Simulation summary

r2SCAN with a full core hole predicts that an O atom (neighbours Ga at 1.89 Å (which has 4 O), In at 2.03 Å (4 O), Zn at 2.09 Å (4 O); 2.01 Å from the defect) at an O vacancy (charge 0; the missing O was bonded to 1 In, 2 Ga and 1 Zn; nearest metals Zn at 1.7 Å, Ga at 1.8 Å, Ga at 1.9 Å, In at 2.5 Å and Zn at 3.7 Å) in low-density amorphous InGaZnO4 (5.24 g/cm³) (convolved with a 1 eV broadening function, energies calibrated on the observed peak of ZnO) (remark: not checked against measurements; a learned potential made the glass) has a peak absorption cross section at the oxygen K edge (1st peak out of 3) of 0.79 Mb, an O K-edge XAS peak cross-section (peak 2 of 3) of 0.80 Mb and a σ_abs at the 3rd of 3 O K-edge peaks of 0.62 Mb.
r2SCAN with a full core hole gives an O atom (neighbours Ga at 1.90 Å (which has 5 O), Zn at 2.07 Å (5 O), In at 2.20 Å (6 O), In at 2.27 Å (7 O)) in amorphous In-Ga-Zn oxide (In:Ga:Zn = 10:1:1) (defect-free, quenched sample 3, 1 eV broadening, energy scale calibrated to ZnO's measured peak) (remark: not checked against measurements; a learned potential made the glass) a peak absorption cross section at the oxygen K edge (1st peak out of 3) of 0.83 Mb, an O K-edge XAS peak cross-section (peak 2 of 3) of 0.80 Mb and a σ_abs at the 3rd of 3 O K-edge peaks of 0.82 Mb.
r2SCAN with a full core hole predicts that an O atom (neighbours Ga at 1.85 Å (which has 4 O), Zn at 2.04 Å (4 O), In at 2.19 Å (6 O)) in amorphous multicomponent oxide with In, Ga and Zn cations in a mole ratio of 3:1:2 (undefected host, quenched structure no. 1, broadening width 1 eV, energies corrected to reproduce the experimental peak in ZnO) (remark: not checked against measurements; a learned potential made the glass) has a peak absorption cross section at the oxygen K edge (1st peak out of 2) of 1.02 Mb and an O K-edge XAS peak cross-section (peak 2 of 2) of 0.38 Mb.
r2SCAN with half a core hole gives the mean spectrum of 8 random O atoms in amorphous ternary oxide containing indium and zinc in a mole ratio of 1 to 1 (undefected host, quenched structure no. 3, broadening width 1 eV, energies corrected to reproduce the experimental peak in ZnO) (remark: not checked against measurements; a learned potential made the glass) a peak absorption cross section at the oxygen K edge (1st peak out of 2) of 1.01 Mb and an O K-edge XAS peak cross-section (peak 2 of 2) of 0.99 Mb.
LAK with a full core hole on r2SCAN geometries gives an O atom (neighbours Zn at 1.90 Å (which has 4 O), Ga at 1.97 Å (5 O), In at 2.05 Å (6 O)) in amorphous multicomponent oxide with In, Ga and Zn cations in a mole ratio of 2:1:1 (undefected host, quenched structure no. 3, broadening width 1 eV, energies corrected to reproduce the experimental peak in ZnO) (remark: not checked against measurements; a learned potential made the glass) a peak absorption cross section at the oxygen K edge (1st peak out of 4) of 0.91 Mb, an O K-edge XAS peak cross-section (peak 2 of 4) of 0.63 Mb, a σ_abs at the 3rd of 4 O K-edge peaks of 0.57 Mb and an O K-edge absorption cross section at the 4th of 4 peaks of 0.57 Mb.
r2SCAN with a full core hole gives an O atom (neighbours Zn at 1.95 Å (which has 5 O), Zn at 2.10 Å (5 O), Zn at 2.11 Å (5 O), In at 2.22 Å (6 O)) in amorphous multicomponent oxide with In, Ga and Zn cations in a mole ratio of 2:1:2 (undefected host, quenched structure no. 3, broadening width 1 eV, energies corrected to reproduce the experimental peak in ZnO) (remark: not checked against measurements; a learned potential made the glass) a peak absorption cross section at the oxygen K edge (1st peak out of 4) of 1.32 Mb, an O K-edge XAS peak cross-section (peak 2 of 4) of 0.66 Mb, a σ_abs at the 3rd of 4 O K-edge peaks of 0.55 Mb and an O K-edge absorption cross section at the 4th of 4 peaks of 0.50 Mb.
r2SCAN with a full core hole gives an O atom (neighbours Ga at 1.82 Å (which has 4 O), Zn at 1.90 Å (4 O), Zn at 1.95 Å (5 O)) in amorphous In-Ga-Zn oxide (In:Ga:Zn = 5:1:6) (defect-free, quenched sample 2, 1 eV broadening, energy scale calibrated to ZnO's measured peak) (remark: not checked against measurements; a learned potential made the glass) a peak absorption cross section at the oxygen K edge (1st peak out of 3) of 0.98 Mb, an O K-edge XAS peak cross-section (peak 2 of 3) of 0.79 Mb and a σ_abs at the 3rd of 3 O K-edge peaks of 0.82 Mb.
r2SCAN with half a core hole gives an O atom (neighbours Zn at 1.84 Å (which has 3 O), Zn at 1.95 Å (4 O), Zn at 2.16 Å (5 O), In at 2.21 Å (6 O)) in amorphous multicomponent oxide with In, Ga and Zn cations in a mole ratio of 1:1:2 (undefected host, quenched structure no. 1, broadening width 1 eV, energies corrected to reproduce the experimental peak in ZnO) (remark: not checked against measurements; a learned potential made the glass) a peak absorption cross section at the oxygen K edge (1st peak out of 4) of 0.90 Mb, an O K-edge XAS peak cross-section (peak 2 of 4) of 0.95 Mb, a σ_abs at the 3rd of 4 O K-edge peaks of 0.94 Mb and an O K-edge absorption cross section at the 4th of 4 peaks of 0.51 Mb.
LAK with a full core hole on r2SCAN geometries predicts that the mean spectrum of 8 random O atoms in amorphous form of Ga2O3 (undefected host, quenched structure no. 3, broadening width 1 eV, energies corrected to reproduce the experimental peak in ZnO) (remark: not checked against measurements; a learned potential made the glass) has a peak absorption cross section at the oxygen K edge (1st peak out of 2) of 1.05 Mb and an O K-edge XAS peak cross-section (peak 2 of 2) of 0.85 Mb.
r2SCAN with half a core hole gives an O atom (of a hydroxyl; neighbours Zn at 2.00 Å (which has 4 O), Zn at 2.12 Å (5 O), Zn at 2.19 Å (5 O); H at 0.990 Å; 0.99 Å from the defect) at interstitial H (charge +1; as a hydroxyl; nearest metals Zn at 2.4 Å, Zn at 2.5 Å, Zn at 2.6 Å, Zn at 2.8 Å and Zn at 2.9 Å) in amorphous In-Ga-Zn oxide (In:Ga:Zn = 1:3:6) (1 eV broadening, energy scale calibrated to ZnO's measured peak) (remark: not checked against measurements; a learned potential made the glass; includes a lasting rearrangement of the glass) a peak absorption cross section at the oxygen K edge (1st peak out of 2) of 0.95 Mb and an O K-edge XAS peak cross-section (peak 2 of 2) of 1.47 Mb.
r2SCAN with half a core hole predicts that an O atom (neighbours In at 2.10 Å (which has 5 O), In at 2.25 Å (6 O), In at 2.25 Å (6 O), In at 2.30 Å (6 O)) in amorphous form of In2O3 (undefected host, quenched structure no. 1, broadening width 1 eV, energies corrected to reproduce the experimental peak in ZnO) (remark: not checked against measurements; a learned potential made the glass) has a peak absorption cross section at the oxygen K edge (1st peak out of 2) of 1.08 Mb and an O K-edge XAS peak cross-section (peak 2 of 2) of 1.05 Mb.
LAK with a full core hole on r2SCAN geometries gives an O atom (neighbours Ga at 1.92 Å (which has 4 O), Zn at 1.99 Å (4 O), Ga at 2.06 Å (3 O), In at 2.39 Å (6 O); 3.6 Å from the defect) at an O vacancy (charge 0; the missing O was bonded to 3 Ga; nearest metals Ga at 1.6 Å, Ga at 1.8 Å, Ga at 2.4 Å, Zn at 2.7 Å and Ga at 3.5 Å) in amorphous multicomponent oxide with In, Ga and Zn cations in a mole ratio of 1:2:1 (convolved with a 1 eV broadening function, energies calibrated on the observed peak of ZnO) (remark: not checked against measurements; a learned potential made the glass) a peak absorption cross section at the oxygen K edge (1st peak out of 2) of 1.56 Mb and an O K-edge XAS peak cross-section (peak 2 of 2) of 0.89 Mb.
r2SCAN with a full core hole gives an O atom (neighbours Ga at 1.84 Å (which has 4 O), Ga at 1.85 Å (4 O), In at 2.10 Å (6 O)) in amorphous In-Ga oxide (In:Ga = 1:1) (defect-free, quenched sample 4, 1 eV broadening, energy scale calibrated to ZnO's measured peak) (remark: not checked against measurements; a learned potential made the glass) a peak absorption cross section at the oxygen K edge (1st peak out of 3) of 0.86 Mb, an O K-edge XAS peak cross-section (peak 2 of 3) of 0.98 Mb and a σ_abs at the 3rd of 3 O K-edge peaks of 0.40 Mb.
LAK with a full core hole on r2SCAN geometries gives an O atom (neighbours Ga at 1.83 Å (which has 4 O), Ga at 1.89 Å (5 O), Zn at 1.97 Å (5 O)) in amorphous multicomponent oxide with In, Ga and Zn cations in a mole ratio of 3:1:1 (undefected host, quenched structure no. 4, broadening width 1 eV, energies corrected to reproduce the experimental peak in ZnO) (remark: not checked against measurements; a learned potential made the glass) a peak absorption cross section at the oxygen K edge (1st peak out of 2) of 1.36 Mb and an O K-edge XAS peak cross-section (peak 2 of 2) of 1.27 Mb.
r2SCAN with a full core hole gives an O atom (neighbours In at 2.12 Å (which has 6 O), In at 2.17 Å (5 O), In at 2.26 Å (6 O), In at 2.27 Å (5 O); 2.76 Å from the defect) at an O vacancy (charge +2; the missing O was bonded to 2 In and 1 Ga; nearest metals In at 2.4 Å, In at 2.5 Å, Ga at 3.0 Å, In at 3.2 Å and Ga at 3.4 Å) in amorphous ternary oxide containing indium and gallium in a mole ratio of 3 to 1 (convolved with a 1 eV broadening function, energies calibrated on the observed peak of ZnO) (remark: not checked against measurements; a learned potential made the glass) a peak absorption cross section at the oxygen K edge (1st peak out of 2) of 1.23 Mb and an O K-edge XAS peak cross-section (peak 2 of 2) of 0.90 Mb.
r2SCAN with half a core hole gives an O atom (neighbours Zn at 1.95 Å (which has 4 O), Zn at 2.07 Å (4 O), Zn at 2.08 Å (4 O), In at 2.11 Å (5 O); 2.44 Å from the defect) at an O vacancy (charge 0; the missing O was bonded to 3 In and 1 Zn; nearest metals In at 2.0 Å, In at 2.0 Å, In at 2.7 Å, Zn at 2.7 Å and Zn at 2.9 Å) in amorphous ternary oxide containing indium and zinc in a mole ratio of 1 to 3 (convolved with a 1 eV broadening function, energies calibrated on the observed peak of ZnO) (remark: not checked against measurements; a learned potential made the glass; it may ionize in a larger cell) a peak absorption cross section at the oxygen K edge (1st peak out of 2) of 1.35 Mb and an O K-edge XAS peak cross-section (peak 2 of 2) of 0.48 Mb.
LAK with a full core hole on r2SCAN geometries predicts that an O atom (neighbours Ga at 1.85 Å (which has 4 O), In at 2.14 Å (4 O), Zn at 2.14 Å (4 O), Zn at 2.16 Å (5 O); 2.4 Å from the defect) at an O vacancy (charge +2; the missing O was bonded to 1 In, 1 Ga and 2 Zn; nearest metals In at 2.4 Å, Zn at 2.5 Å, Zn at 2.8 Å, Ga at 3.0 Å and Ga at 3.3 Å) in amorphous In-Ga-Zn oxide (In:Ga:Zn = 1:3:2) (1 eV broadening, energy scale calibrated to ZnO's measured peak) (remark: not checked against measurements; a learned potential made the glass) has a peak absorption cross section at the oxygen K edge (1st peak out of 4) of 1.25 Mb, an O K-edge XAS peak cross-section (peak 2 of 4) of 0.96 Mb, a σ_abs at the 3rd of 4 O K-edge peaks of 0.43 Mb and an O K-edge absorption cross section at the 4th of 4 peaks of 0.34 Mb.
r2SCAN with a full core hole gives an O atom (neighbours Ga at 1.82 Å (which has 4 O), Zn at 1.95 Å (4 O), In at 2.16 Å (5 O)) in amorphous In-Ga-Zn oxide (In:Ga:Zn = 1:1:4) (defect-free, quenched sample 3, 1 eV broadening, energy scale calibrated to ZnO's measured peak) (remark: not checked against measurements; a learned potential made the glass) a peak absorption cross section at the oxygen K edge (1st peak out of 4) of 0.78 Mb, an O K-edge XAS peak cross-section (peak 2 of 4) of 1.15 Mb, a σ_abs at the 3rd of 4 O K-edge peaks of 0.47 Mb and an O K-edge absorption cross section at the 4th of 4 peaks of 0.39 Mb.
r2SCAN with a full core hole predicts that an O atom (neighbours Zn at 1.84 Å (which has 3 O), Zn at 2.01 Å (5 O), In at 2.18 Å (6 O), In at 2.22 Å (6 O); 3.13 Å from the defect) at an O vacancy (charge +2; the missing O was bonded to 1 Ga and 2 Zn; nearest metals Zn at 2.4 Å, Zn at 2.5 Å, Ga at 2.7 Å, In at 2.9 Å and Ga at 3.4 Å) in amorphous In-Ga-Zn oxide (In:Ga:Zn = 5:1:3) (1 eV broadening, energy scale calibrated to ZnO's measured peak) (remark: not checked against measurements; a learned potential made the glass) has a peak absorption cross section at the oxygen K edge (1st peak out of 3) of 0.75 Mb, an O K-edge XAS peak cross-section (peak 2 of 3) of 0.91 Mb and a σ_abs at the 3rd of 3 O K-edge peaks of 0.67 Mb.
LAK with a full core hole on r2SCAN geometries predicts that an O atom (neighbours Ga at 1.85 Å (which has 5 O), In at 2.07 Å (6 O), In at 2.17 Å (6 O)) in amorphous multicomponent oxide with In, Ga and Zn cations in a mole ratio of 4:1:1 (undefected host, quenched structure no. 4, broadening width 1 eV, energies corrected to reproduce the experimental peak in ZnO) (remark: not checked against measurements; a learned potential made the glass) has a peak absorption cross section at the oxygen K edge (1st peak out of 2) of 1.17 Mb and an O K-edge XAS peak cross-section (peak 2 of 2) of 0.72 Mb.